Computed values

AlGaS2Te [Pmm2], +3% shear strain between [100] and [001]; PBEsol; calculated band gap: 2.15 eV
InSe [I4/mmm], ε_biax = +0.5% in the (001) plane; HSE06 (remark: doubtful); calculated band gap: 0.23 eV; vs experimental value: unstrained InSe (layered): band gap = 1.29 eV (indirect)
Au₂ZnSiS₄ [Pc]; r2SCAN; calculated band gap: 2.18 eV
PbSnCdSe₃ [P2₁/m]; mBJ; calculated band gap: 1.31 eV
Li₃Y₃AgCuZn [P6̄]; r2SCAN; calculated band gap: 0.00 eV
Mg₂AuAlTe₄ [I4̄2m]; optPBE-vdW; calculated band gap: 1.11 eV
Hf₂Ti₄PdSb [Pm]; HSE06; calculated band gap: 0.00 eV
MgAg2MnO4 [P2/m], -2.25% biaxial strain in the (001) plane; HSE06; calculated band gap: 1.51 eV